reaction Ir(acac)(CO)2* + O* → Ir(acac)(CO)* + CO2* on Ir(211) precovered with 7.7 O per nm², 1.82 nm² cell, acac: acetylacetonate
functional: harmonic transition-state theory on r2SCAN+rVV10//rev-vdW-DF2
remark: the same calculation in rev-vdW-DF2 missed its lab check on clean surfaces' barriers; an adsorbed state may be short-lived; it may split as it lands; the path may rise further; only an estimate, as no saddle converged; may be too fast, as any rise to the separated fragments isn't counted
log10 of the forward rate coefficient in s⁻¹ per surface site at 200 °C, for unit coverages of the reactants: 3.4
log10 of the forward rate coefficient in s⁻¹ per surface site at 300 °C, for unit coverages of the reactants: 5.1
log10 of the forward rate coefficient in s⁻¹ per surface site at 400 °C, for unit coverages of the reactants: 6.3

amorphous 4:1:1 indium-gallium-zinc oxide, O atom (of those within 4 Å) whose 1s level changes most at an O vacancy holding one H (charge +1)
functional: HSE06 ΔSCF on r2SCAN geometries
remark: not checked against measurements; a learned potential made the glass; without the cell's charged background, about 0.2 eV higher per unit of positive charge; some sites include a lasting rearrangement of the glass
avg. ΔBE(O 1s) (4 sites bonded to 4 In, vs. mean O BE of the defect-free film): 0.20 eV

cubic Cu (space group Fm-3m), pair of substitutional Ni and S atoms on the Cu sublattice, supercell of 108 sites, pair distance 2.21 Å, ideal sites 2.53 Å apart, 4 shared host neighbours
functional: RPBE on rescaled r2SCAN geometries
remark: the same calculation in r2SCAN missed its lab check on indium's pairs in Cu and Ag
pair binding energy (positive when binding is favorable): 0.118 eV

diamond(111):H at full coverage (one H per topmost C atom), ordered monolayer of the alkyne C10H18 (C-H* + R-C≡CH → C-CH=CHR*, R = octyl)
functional: optB88-vdW on rev-vdW-DF2 geometries
remark: not checked against measurements; a small difference, which magnifies errors
reaction energy per additional molecule as coverage goes from 3.65 to 4.56 nm⁻² (negative if favourable): -2.3 eV
reaction energy per additional molecule as coverage goes from 4.56 to 5.21 nm⁻² (negative if favourable): -2.0 eV

WO(OH)3F + H2O → WO(OH)4 + HF protolysis transition state in the gas phase, on the singlet potential energy surface
functional: ωB97X-D3(BJ)
d(W–F) of the breaking bond: 2.43 Å
Mayer bond order of the scissile tungsten–fluorine bond: 0.24
d(H–O) of the breaking bond: 1.27 Å
Mayer bond order of the scissile hydrogen–oxygen bond: 0.42
forming W–O bond length: 2.09 Å
W–O Mayer bond order (forming bond): 0.67

an extra H atom in amorphous Ru70Ta30, in one cell, at the highest saddle of the easiest endless path, with nearby atoms Ru 1.74, Ta 2.07, Ta 2.15, Ta 2.49 Å away
functional: DFT (r2SCAN)
remark: a learned potential made the glass
imaginary vibrational frequency of H in the fixed host, lowest of three modes: 496 cm⁻¹
rigid-host ν_vib(H) for the middle of the three modes: 855 cm⁻¹
frequency of the highest of three localized H vibrations with the host held fixed: 1356 cm⁻¹

θ-Al2O3, Si-for-Al substitution complexed with a Si-for-Al substitution, charge -1, spin 1/2, on the Al site with 4 O at a mean 1.77 Å and the Al site with 6 O at a mean 1.93 Å, about Cs symmetry, nucleus: Al with 6 O at 1.84 to 1.98 Å, 3.23 Å from the atom with the most spin, mean of 2 alike
functional: hybrid DFT (HSE06)
remark: this charge is never the stable one; the isotropic part lacks core polarization
smallest-magnitude principal component of A(²⁷Al): 39.0 MHz
intermediate-magnitude principal value of the ²⁷Al hyperfine tensor: 39.1 MHz
largest-magnitude principal value of the ²⁷Al hyperfine tensor: 47.0 MHz

surface reaction Hf(NH3)I2_ads → Hf(NH3)I_ads + I_ads on HfN(100), Hf/N termination
functional: optB88-vdW//rev-vdW-DF2
remark: the same calculation in rev-vdW-DF2 missed its lab check; the top lies below the separated reactants or products
forward barrier E_a,fwd, referenced to the adsorbed reactant: 0.40 eV

trigonal Ni-Al compound Ni2Al3 (space group P-3m1), Mg diffusion by exchange with a vacancy, starting from an Mg_Ni–V_Ni pair, whose minimum-energy arrangement puts Mg on the Al sublattice
functional: DFT (r2SCAN)
remark: this method missed its lab check; an upper bound
Q at fixed vacancy concentration: 1.93 eV

amorphous In-Ga oxide (In:Ga = 1:2), In atom (neighbours O at 2.09, 2.11, 2.11, 2.15 and 2.31 Å; nearest metal Ga at 3.09 Å; 4.06 Å from the defect) at an O vacancy holding one H (charge 0; as H on metal; the missing O was bonded to 2 In and 2 Ga; nearest metals Ga at 1.7 Å, Ga at 2.3 Å, In at 2.4 Å, In at 2.6 Å and Ga at 3.6 Å)
functional: LAK on r2SCAN geometries
remark: a learned potential made the glass; it may ionize in a larger cell; this form is never the stable one in HSE06
s-orbital spin population in the atom's PAW sphere: 0.003 electrons
spin-up minus spin-down p occupancy of the atom's PAW sphere: 0.002 electrons
d-projected spin population within the atomic PAW sphere: 0.001 electrons

Ni(dmap)2 adsorbed on Al/Ni-terminated NiAl(110) precovered with 7.3 CH3 per nm², 1.64 nm² cell, dmap: 1-dimethylamino-2-propoxide
functional: r2SCAN+rVV10//rev-vdW-DF2
remark: the same calculation in rev-vdW-DF2 missed its lab check on clean surfaces; it binds differently on the clean surface
coverage-induced change in adsorption energy from the clean surface (positive if weaker): 1.65 eV

(001)-oriented polar orthorhombic ZrO2 (space group Pca2_1) between short-circuited titanium-terminated TiN(111) electrodes, 8 cation planes thick, rock-salt TiN strained to fit the film, abrupt single-domain model, polarization counted from cubic fluorite, with 1/2 O removed and 1/2 N added for each outermost cation at its top interface
functional: LDA on r2SCAN+rVV10 geometries
remark: not checked against measurements; a band edge is near the Fermi level in r2SCAN+rVV10, so carriers may spill into the film; electrons in the film probably pin an interface's barrier; such voltages were far off in lab checks, mostly with the wrong sign
built-in voltage V_bi (top minus bottom electron barrier, D = 0): 0.03 V

an S vacancy with added H near the interface of h-BN on monolayer MoS2, 1.5 Å into the monolayer MoS2 from interface 1
functional: r2SCAN+rVV10
remark: one site in one model; includes a wider rearrangement of the stack; the same calculation in HSE06 missed its lab check
defect level (+1/0) above the valence band edge of monolayer MoS2: 0.60 eV
defect level (0/-1) above the valence band edge of monolayer MoS2: 1.24 eV

decomposition of SiFI2* into SiI2* and F* over the Mo/Si-terminated (110) facet of MoSi2 in its tetragonal phase
functional: rev-vdW-DF2
remark: this method missed its lab check
forward barrier E_a,fwd, referenced to the adsorbed reactant: 1.46 eV

hexagonal La2O3 (space group P-3m1), Y on La's site next to interstitial O, charge -1, spin 1/2, about Cs symmetry, nucleus: La with 7 O at 2.35 to 2.73 Å, 3.93 Å from the atom with the most spin
functional: DD-PBE0 on HSE06 geometries
remark: this charge is never the stable one
atomic spin population (Voronoi partitioning): 0.009 electrons

hexagonal SiC (space group P6_3mc), Cr replacing Si at the C-core Frank partial of vacancy type, 4H, 1/4[0001] Burgers vector, ⟨11-20⟩ line, (0001) fault, lowest core configuration found, one defect per 12.3 Å of dislocation line
functional: dielectric-dependent r2SCAN hybrid on r2SCAN geometries
remark: the same calculation in r2SCAN missed its lab check in Si
E_b to the dislocation (q = 0, E_b > 0 attractive): 1.57 eV

Rh(CH2CHCH2)(CO)2 adsorbed on Rh(111) already carrying 2.0 CH2CHCH2 adsorbates per square nanometre, simulation cell of 1.01 nm² in the surface plane
functional: rev-vdW-DF2
q_Bader(ads): -0.30 e
adsorption-induced work function change: -0.04 eV
harmonic ν_max of the adsorbate: 3124 cm⁻¹

amorphous gallium-zinc oxide (5:1 Ga:Zn), O atom (bonded to 2 Ga and 2 Zn at 1.85 to 2.48 Å), undefected host, quenched structure no. 6
functional: r2SCAN with semicore states
remark: such values missed their lab check; a learned potential made the glass
¹⁷O quadrupolar coupling constant C_Q: 4.77 MHz

α-cristobalite SiO2(101) with 4.9 single silanols per nm², band of the bend of OH bonded to Si (the highest in wavenumber of 3 such; one mode per cell) at the reacting site before the step Sn-O-H* + HfCl4 → Sn-O-HfCl3* + HCl (earlier: SnCl4 binds at O-H and loses Cl as HCl, then H2O replaces the grafted group's Cl with OH, releasing HCl (three times)), 1.6 nm² cell
functional: r2SCAN+rVV10
remark: such values missed their lab check in r2SCAN+rVV10
wave number (harmonic): 1100 cm⁻¹
ω_harm (D in place of H): 816 cm⁻¹

amorphous indium-gallium oxide (3:1 In:Ga), O atom (bonded to 4 In; 3.75 Å from the defect) at interstitial H (charge +1; as a hydroxyl; nearest metals In at 2.4 Å, In at 2.6 Å, Ga at 2.8 Å, In at 2.8 Å and In at 3.0 Å)
functional: LAK on r2SCAN geometries
remark: such values missed their lab check; a learned potential made the glass; includes a lasting rearrangement of the glass
¹⁷O quadrupolar coupling constant C_Q: -1.27 MHz

Si(100)-(2×1) passivated with one H per dimer atom (two per dimer) at an adsorbed HF coverage of 2.5 per nm², lateral cell area of 1.18 nm²
functional: HSE06//r2SCAN+rVV10
remark: a rebuilt layer, which a real surface needn't reach; r2SCAN+rVV10 missed its lab check on level shifts
E_HOMO of the slab's top half (vs. vacuum level): -5.91 eV
conduction band minimum of the slab's upper half relative to vacuum: -3.88 eV

Ga vacancy (V_Ga) near the heterojunction of pseudomorphic Al0.25Ga0.75N with GaN(0001), 3.6-Å depth in GaN relative to interface 1, (0001) (Ga-polar) GaN face adjoining Al0.25Ga0.75N, bonded to 4 N atoms
functional: HISS
remark: one site in one model; shallow levels aren't counted; the defect moves or rebonds away from this site; includes a wider rearrangement of the stack; a broken-symmetry spin state
stable charge state q at E_F = E_V (GaN): 4 e
equilibrium charge state with E_F at the conduction band edge of GaN: -3 e

cubic Os-Al compound OsAl (space group Pm-3m), Ca diffusion by exchange with a vacancy, occupying the Al lattice site, associated with a missing Al atom
functional: PBEsol on r2SCAN geometries
remark: the same calculation in r2SCAN missed its lab check; an upper bound
Q at fixed vacancy concentration: 3.67 eV

single Rh atom adsorbed at the B step edge (triangular microfacet) of Al(111)
functional: r2SCAN+rVV10
remark: the adatom is metastable, as it's lower once it enters or rearranges the surface
energy change on moving from the terrace to the foot of the step: -1.186 eV

interstitial Sn in amorphous ZrO2, charge +3 e, most stable site in each amorphous cell, cell-averaged
functional: DFT (r2SCAN)
remark: a learned potential made the glass
q_Bader(Sn): 1.98 e
spin moment of the whole cell (N↑ − N↓): 1 Bohr magnetons

dissociation of adsorbed N2H4 into adsorbed NH2NH and H on C2H5-precovered Ru(0001) (5.9 C2H5 per nm²), simulation cell of 1.02 nm² in the surface plane
functional: rev-vdW-DF2
remark: this method missed its lab check on clean surfaces' barriers
forward barrier E_a,fwd, referenced to the adsorbed reactant: 0.57 eV
reverse activation barrier from the separately adsorbed products: 1.47 eV
transition-state destabilization relative to the clean surface, both energies referenced to the gas (positive = less stable): 0.93 eV

gas-phase ligand exchange between SiCl(CH2CH3)2(CH3) and Zn(C2H5)2 to form SiCl(CH2CH3)3 and Zn(C2H5)(CH3)
functional: ωB97X-D3(BJ)
Si–C interatomic distance for the bond that reacts in the first reactant: 1.86 Å
Mayer bond order of the reacting Si-C bond in the first reactant: 1.17
first reactant's Hirshfeld charge on silicon: 0.38 e
length of the reacting Zn–C bond in the second reactant: 1.96 Å
MBO(Zn–C) for the reacting bond in the second reactant: 0.97
Hirshfeld charge on Zn in the second reactant: 0.48 e

ordered Hf0.5Zr0.5O2 (space group Pc), Al-for-Zr substitution, net magnetization 2 μB (q = +1), 1 μB (q = 0)
functional: DD-r2SCAN
remark: the same atoms are lower as another defect; such values missed their lab check
effective mode energy in charge state +1, one-dimensional +1/0 configuration coordinate: 28 meV
reorganization energy in charge state 0, from the optimized geometry of charge state +1: 1.38 eV
Huang–Rhys factor for lattice relaxation after the charge-state change +1 → 0, evaluated in charge state 0: 39
effective mode energy in charge state 0, one-dimensional +1/0 configuration coordinate: 31 meV
PL FWHM (0 K, electron capture, initial charge +1): 0.55 eV

m-HfO2, Ca-for-Hf substitution complexed with a W-for-Hf substitution, charge +1, spin 1/2, about C1 symmetry, nucleus: O with 2 Hf at 2.09 to 2.22 Å and 1 Ca at 2.27 Å, with the most spin
functional: r2SCAN on HSE06 geometries
remark: this charge is never the stable one; in a test radical the isotropic part was over 25% off the all-electron value
a_iso(¹⁷O): -85.6 MHz
anisotropic part b of the ¹⁷O hyperfine interaction (A∥ = a_iso + 2b): -111 MHz

Cl_O in amorphous In-Zn oxide (In:Zn = 2:1), substituting an O whose pristine bonds were Zn 1.87 Å, In 2.04 Å, Zn 2.05 Å
functional: HISS
remark: a learned potential made the glass; not checked against measurements; one site in one model; includes a lasting rearrangement of the glass
Fermi level, counted upwards from the conduction band minimum, at which the ion takes two electrons and parts into a neutral O vacancy and a distant ion (charge +1): 0.73 eV

cubic Au (space group Fm-3m), C at an interstitial site, lowest-energy site, C coordinated by 4 Au, relative to C in diamond
functional: RPBE on rescaled r2SCAN geometries
remark: the same calculation in r2SCAN missed its lab check on heats of solution
E_sol (no ZPE): 4.09 eV

single oxygen vacancy flanked by 2 N that substitute for 2 O, near the interface of amorphous Al2O3 on amorphous In3GaZn2O8, at a depth of 0.4 Å in amorphous In3GaZn2O8 from interface 1
functional: TASK
remark: one site in one model; the glass itself may hold the carrier; involves a charge at which two N have bonded as N2 or its anion; includes a wider rearrangement of the stack; an unsure charge correction; the same calculation in HSE06 missed its lab check
E(+6/+5) − E_V, with E_V of amorphous In3GaZn2O8: 0.37 eV
E(+5/+1) − E_V, with E_V of amorphous In3GaZn2O8: 0.73 eV